Simulation summary

r2SCAN+U gives double perovskite Ba₂MnMoO₆ a magnetic moment per atom of 0.00 μB per atom.
r2SCAN gives KMgH2(BH4) (space group Cmcm) a magnetic moment per atom of 0.00 μB per atom.
r2SCAN+rVV10 gives CaRuO₄ (space group Pbcn) a magnetic moment per atom of 0.00 μB per atom.
HSE06 predicts that LiCaZnAlO₄ (space group I4̄) has a magnetic moment per atom of 0.00 μB per atom.
r2SCAN gives ZnHfSiO₄F₂ (space group Pna2₁) a magnetic moment per atom of 0.00 μB per atom.
r2SCAN predicts that SrCa5Cd2O8 (space group Cmmm) has a magnetic moment per atom of 0.00 μB per atom.
r2SCAN predicts that beryllium molybdate (space group I4̄) has a magnetic moment per atom of 0.00 μB per atom.
r2SCANh gives BaCa11C24 (space group Pm) a magnetic moment per atom of 0.00 μB per atom.